With r2SCAN meta-GGA, we obtain for Hf7TiZn2Ge2C4 [Aem2, no. 39] (widely separated impurity pair) a closest separation of the Ti atom pair of 5.732 Å.